a mean-field microkinetic model on RPBE//rev-vdW-DF2 (worse than guessing on published processes) gives thermal ALD of MoSi$_{2}$ from MoO$_{2}$Br$_{2}$ followed by SiHCl$_{3}$ and then H$_{2}$ on the Si-terminated h-MoSi$_{2}$(10$\bar{1}$1) surface (doses: 10 Pa for 2 s then 100 Pa for 10 s then 100 Pa for 10 s, with 5 s purges) (remark: this model missed its lab check; some by-products' volatility is assumed; saturation is unsure, as dense layers rebuild the surface; no growth of MoSi2, with solid SiO2 favoured; that may be false, as this functional puts deposition too far uphill) a net Mo deposition per ALD cycle at 400 °C of 0.00 atoms/nm² and a net Si deposition per ALD cycle at 400 °C of 0.00 atoms/nm². a mean-field microkinetic model on r²SCAN+rVV10//rev-vdW-DF2 (worse than guessing on published processes) predicts that thermal ALD, film: Mo$_{5}$Si$_{3}$, starting surface: Mo$_{5}$Si$_{3}$(110), Si-terminated, pulse sequence: MoO$_{2}$Cl$_{2}$, SiCl$_{4}$, H$_{2}$ (doses: 10 Pa for 2 s then 100 Pa for 10 s then 100 Pa for 10 s, with 5 s purges) (remark: this model missed its lab check; saturation is unsure, as dense layers rebuild the surface; no growth of Mo5Si3, with solid SiO2 favoured; that may be false, as this functional puts deposition too far uphill) has a net Mo deposition per ALD cycle at 100 °C of 0.00 atoms/nm², a net Si deposition per ALD cycle at 100 °C of 0.00 atoms/nm², a net Mo deposition per ALD cycle at 200 °C of 0.00 atoms/nm², a net Si deposition per ALD cycle at 200 °C of 0.00 atoms/nm², a net Mo deposition per ALD cycle at 300 °C of 0.00 atoms/nm² and a net Si deposition per ALD cycle at 300 °C of 0.00 atoms/nm². a mean-field microkinetic model on optB88-vdW//rev-vdW-DF2 (worse than guessing on published processes) predicts that thermal (plasma-free) ALD of Mo on Mo(110), MoI$_{4}$ + B$_{2}$H$_{6}$ chemistry (doses: 10 Pa for 2 s then 100 Pa for 10 s, with 5 s purges) (remark: this model missed its lab check; self-limited growth, with solid MoB2 favoured) has a net Mo deposition per ALD cycle at 300 °C of 5.7 atoms/nm².